DFT results

* I4/mcm CoSn2(101) on Fd-3m C(100): r2SCAN+rVV10 with HSE06 band edges (remark: this method failed a lab check: a barrier's change between two metals on one substrate) n-type Schottky barrier height 4.46 eV, p-type Schottky barrier height 0.847 eV
* hexagonal MnAs(10-11)/ε-GaSe(0001) Schottky contact: r2SCAN+rVV10 with HSE06 band edges (remark: this method failed a lab check: a barrier's change between two metals on one substrate) n-type Schottky barrier height 1.23 eV, p-type Schottky barrier height 0.546 eV